Calculated properties

formula, case, functional, remark, product energy referenced to the separated reactants [eV]
otherwise H-terminated Si(001)-(2×1) with rebonded SB steps, "reaction SiHCl3(g) → SiCl3* + H* (dissociative adsorption) at the two atoms of the upper terrace's last dimer (bare Si and bare Si), 4.73 nm² cell", HSE06-D3(BJ)//r2SCAN+rVV10 with a ωB97M-V cluster correction, not checked against measurements, -2.59